First-principles data

We ran PBEsol on K4ZnAs2 (R-3m) and found that its calculated band gap is 0.75 eV. When NbRh (P4/mmm) is calculated with PBE, the formation energy is -0.43 eV/atom. When ZrTi2FeNi2 (P21/m) is calculated with PBEsol, the calculated band gap is 0.00 eV. We ran LDA on GaScO3 (C2/m) and found that its formation energy is -2.96 eV/atom.